Computed values

lone Ti ad-atom on Ru(10-10) | transition-state theory on PBEsol (remark: the same calculation in r2SCAN+rVV10 missed its lab check on barriers; only a scale, as the barrier is under 3 kT) | rate per path of hopping in the easiest direction (250 °C): 4.1e+11 s⁻¹ | rate per path of hopping in the easiest direction (400 °C): 6.8e+11 s⁻¹